DFT results

compound & space group & theory & remark & excess enthalpy over a mechanical mixture of F$\bar{4}$3m GaAs and F$\bar{4}$3m AlAs [meV atom⁻¹] \\
\hline
CuAu-ordered AlGaAs2 & P-4m2 & HSE06 hybrid DFT & doubtful: it includes the strain energy of another functional's geometry & 2.659 \\